Calculated properties

Formula	Symmetry	System	Functional	Remark	Result
CdSn2F9	No. 2	-	HSEsol	-	volume 17.0 Å³/atom
CoAlO3(11-20) slab	No. 161	nonmagnetic calculation	r2SCAN	-	ionization potential 6.19 eV
Mg2ZnO3	No. 70	-	r2SCAN+rVV10	-	bulk modulus 178 GPa
Nb6AlBi	No. 123	-	r2SCAN	-	largest atomic moment 0.64 μB; magnetisation 0.00 T; size of the spin polarisation at Fermi level 0.00 %; lead of parallel spins over the best other order -34 meV per magnetic atom
Ag15Cd4O20(110) slab	No. 83	-	r2SCAN	-	surface energy 0.49 J/m2
MnIr4	No. 87	-	r2SCAN	-	magnetic moment 0.00 μB/atom
MgNiAl2(102) slab	No. 123	nonmagnetic calculation	r2SCAN	-	surface energy 1.10 J/m2
Ni2Si3P3(02-21) slab	No. 148	nonmagnetic calculation	r2SCAN	-	work function 4.74 eV
HgCd3Cl4F4	No. 164	-	HSE06+D3	-	volume 18.8 Å³/atom
Ti3GeSi2	No. 62	-	r2SCAN	-	magnetic moment 0.00 μB/atom
Y2Zn(201) slab	No. 62	-	r2SCAN	-	surface energy 1.25 J/m2
Ge2ON2(010) slab	No. 36	-	r2SCAN+rVV10	may be polar	surface energy 1.95 J/m2
PrPtGa2(170) slab	No. 63	-	r2SCAN	-	surface energy 1.23 J/m2
titanium tetrafluoride (TiF4)	No. 88	-	r2SCAN+U+rVV10	-	magnetic moment 0.00 μB/atom
CaPt2Ga2	No. 139	-	r2SCAN	-	formation energy -0.89 eV/atom
TiSn3O5	Pmc21	-	r2SCAN	-	magnetic moment 0.00 μB/atom
MnCu4O2	R-3	-	r2SCAN	-	density 7.47 g/cm³; energy above competing phases 112 meV/atom; cohesive energy 4.25 eV/atom; states at Fermi level 0.22 per eV per atom
LaZn3AlTi3O12	No. 148	neutral vacancy on the O sublattice (V_O)	r2SCAN	-	change of the net moment by a vacancy 0.00 μB
Sc2O2Te	No. 139	-	r2SCAN	-	formation energy -3.00 eV/atom
LiAgZnSnTe4	No. 82	-	r2SCAN+rVV10	-	formation energy -0.44 eV/atom
Mg27Cd8SnTe36	Pm	-	HSEsol	-	theoretical band gap 2.36 eV
Ru4GeSi3	R3	-	r2SCAN	-	density 8.73 g/cm³; energy above competing phases 13 meV/atom; cohesive energy 5.93 eV/atom
Zr3TiWMnGe3	Immm	-	r2SCAN	-	density 8.13 g/cm³; energy above competing phases 60 meV/atom; cohesive energy 5.62 eV/atom; states at Fermi level 0.50 per eV per atom
Ca2CrTc2O12	Pbcn	-	r2SCAN	-	formation energy -2.11 eV/atom
Ca3Nb4O12Cl2	No. 15	-	HSE06	-	theoretical band gap 4.84 eV
Y2Bi2Ni2ThO4	I4/mmm	-	r2SCAN+rVV10	the magnetic order is undecided	magnetic moment 0.14 μB/atom
Zr4Pd3CuSn4	No. 215	neutral vacancy on the Zr sublattice (V_Zr)	r2SCAN	-	change of the net moment by a vacancy 0.00 μB
GdLu7Mo12O48	No. 1	-	r2SCAN	-	bulk modulus 84 GPa
Ba3SrSn2RuO10(001) slab	No. 129	-	r2SCAN	-	adsorption energy of whole H2O in r2SCAN -0.80 eV
Sn2NF	Pccm	-	r2SCAN+rVV10	-	density 5.96 g/cm³; energy above competing phases 150 meV/atom; cohesive energy 3.93 eV/atom; states at Fermi level 0.08 per eV per atom
ZrTaCuGeSi2Se	No. 129	-	r2SCAN	-	formation energy -0.66 eV/atom
Sn2GeS3	No. 62	-	HSEsol	-	theoretical band gap 1.02 eV